formula & system & method & remark & result \\
\hline
clean (111) surface of copper & reaction RuO4 → RuO3* + O* at a full inhibitor layer of pyrrole (bound by pyrrole → C4H4N* + ½ H2; 4.0 per nm²), less one molecule per cell,, 1.48 nm² of surface per supercell & r2SCAN+rVV10 & - & reacting Ru-O distance at the transition state 2.86 Å; reacting Ru-Cu distance at the transition state 3.12 Å; reacting O-Cu distance at the transition state 1.87 Å \\
amorphous SiO$_{2}$ with 4.1×10¹⁴ OH/cm² & reaction Ru(tmm)(CO)3 → Ru(tmm)(CO)2* + CO (Ru(tmm)(CO)3 = tricarbonyl(trimethylenemethane)ruthenium) at a full inhibitor layer of (tert-butyl)(dimethylamino)dimethylsilane (bound by SiMe2(tBu)(NMe2) + H* → SiC6H15* + C2H7N; 2.1 per nm²), less one molecule per cell,, 1.45 nm² of surface per supercell & r2SCAN+rVV10 & one patch of a glass that a learned potential made; the slab has a lower form & reacting Ru-O distance at the transition state 2.86 Å; reacting Ru-C distance at the transition state 2.86 Å \\